Calculated properties

Ta5Mo2 (space group R-3m), (0001) surface, 6.5 Å film by PBEsol+DMFT -> largest lasting moment of a d shell in the paramagnet 0.048 μB, largest instantaneous moment of a d shell 1.750 μB, mass enhancement of the quasiparticles 1.016
ZrTa2MoS8 (space group Pmm2) by PBEsol+DMFT -> largest lasting moment of a d shell in the paramagnet 0.172 μB, largest instantaneous moment of a d shell 1.763 μB, mass enhancement of the quasiparticles 1.023
Nb4Mn5Al (1 1 0) surface (space group P4/mmm), 4.3-Å-thick slab by PBEsol+DMFT -> largest lasting moment of a d shell in the paramagnet 1.870 μB, largest instantaneous moment of a d shell 2.654 μB, mass enhancement of the quasiparticles 2.596
Co4PtNi (space group P6/mmm), (11-20) surface, 6.0 Å film by PBEsol+DMFT -> largest lasting moment of a d shell in the paramagnet 1.457 μB, largest instantaneous moment of a d shell 1.837 μB, mass enhancement of the quasiparticles 3.702